DFT results

Crystal  Theory  Remark  Activation energy difference relative to bulk diffusion, along the easiest direction [eV]  Q<sub>gb</sub> − Q<sub>v</sub> + E<sub>seg</sub> (minimum over directions, E<sub>seg</sub> < 0 for segregation) [eV]
Ru diffusion along the Σ5 (001) twist grain boundary in fcc Rh  RPBE  the same calculation in r2SCAN missed its lab check; may depend on the cell's width; not relaxed in its magnetic state  -1.86  -1.92